## R3m-phase InGaZnO4 doped on the In site at Sb/(Sb + In) = 25 at.% (3.1×10²¹ Sb atoms/cm³), ordered uncharged dopants in a crystal with separate gallium and zinc layers, r2SCAN-optimized lattice of the undoped material, spin-orbit effects ignored
TASK on r2SCAN geometries results
remark: not checked against measurements
theoretical mean energy of the in-gap impurity band above the valence band maximum: 1.73 eV
theoretical minimum energy E_min of the impurity-derived gap states (vs. VBM): 1.00 eV
theoretical upper edge of the in-gap impurity band relative to the VBM: 1.98 eV
degree of filling of the impurity band in the forbidden gap: 100 %
Sb character of the in-gap impurity band: 33 %
fraction of the in-gap impurity band localized on the nearest neighbors of Sb: 57 %

## hexagonal SiC (4H, P6₃mc) with 1.3×10²¹ Te atoms/cm³ occupying 2.78% of the Si positions, dopants: neutral and periodic, site: quasi-cubic, neighbors: 4 C, lattice: undoped r2SCAN, site symmetry: m, SOC: off
LAK on r2SCAN geometries results
remark: not checked against measurements; another form is close in energy, and other methods may prefer it
theoretical mean energy of the in-gap impurity band above the valence band maximum: 2.09 eV
theoretical minimum energy E_min of the impurity-derived gap states (vs. VBM): 1.92 eV
theoretical upper edge of the in-gap impurity band relative to the VBM: 2.30 eV
degree of filling of the impurity band in the forbidden gap: 100 %
Te character of the in-gap impurity band: 33 %
fraction of the in-gap impurity band localized on the nearest neighbors of Te: 33 %

## P63mc phase of ZnO incorporating 1.2×10²¹ Ta atoms per cm³ in place of 2.78% of its Zn atoms, periodically repeated neutral impurity with 3m point symmetry, at the pure host's r2SCAN lattice constants, SOC not included
HSE06 on r2SCAN geometries results
remark: not checked against measurements; its carriers are neither clearly free nor bound
theoretical mean energy of the in-gap impurity band above the valence band maximum: 1.94 eV
theoretical minimum energy E_min of the impurity-derived gap states (vs. VBM): 1.50 eV
theoretical upper edge of the in-gap impurity band relative to the VBM: 2.02 eV
degree of filling of the impurity band in the forbidden gap: 100 %
Ta character of the in-gap impurity band: 3 %
fraction of the in-gap impurity band localized on the nearest neighbors of Ta: 2 %

## SiGe (F-43m) with N replacing 3.7% of the Si atoms (8.7×10²⁰ cm⁻³), neutral dopants arranged periodically in an ordered alloy, fixed undoped r2SCAN cell, without spin-orbit interaction
HSE06 on r2SCAN geometries results
remark: not checked against measurements
theoretical mean energy of the in-gap impurity band above the valence band maximum: 0.57 eV
theoretical minimum energy E_min of the impurity-derived gap states (vs. VBM): 0.00 eV
theoretical upper edge of the in-gap impurity band relative to the VBM: 0.97 eV
degree of filling of the impurity band in the forbidden gap: 50 %
N character of the in-gap impurity band: 12 %
fraction of the in-gap impurity band localized on the nearest neighbors of N: 37 %